Computed values

[HSE06 hybrid DFT] monoclinic ZrO2 (space group P21/c, #14), Ta at the Zr position paired with Cl at the O position, charge +1, spin 1/2, on the O site with 3 Zr at a mean 2.09 Å, about C1 symmetry, nucleus: Zr with 7 O at 2.05 to 2.26 Å, 3.49 Å from the atom with the most spin (remark: hardly checked against measurements for such a metal; the isotropic part is numerically unsure by about 3 MHz; the isotropic part lacks core polarization): ⁹¹Zr isotropic hyperfine coupling constant = -8.03 MHz